| compound | space group | system | method | average DOS within approximately ±0.4 eV of the Fermi level [states/eV per atom] |
|---|---|---|---|---|
| B2 VRu | Pm-3m | substitutional Bi on the Ru site, 1 of 16 replaced | r2SCAN+rVV10 | 1.394 |